At the r2SCAN meta-GGA level, GeSi [P6_3mc, no. 186] shows an electron effective mass m* of 0.30 m0.
At the r2SCAN meta-GGA level, AcRh3B2 [P6/mmm, no. 191] shows an atomic volume of 14.2 Å³/atom.